Calculated properties

1. GaTe, 2D form: PBE average in-plane Young's modulus of the sheet 52.83 N/m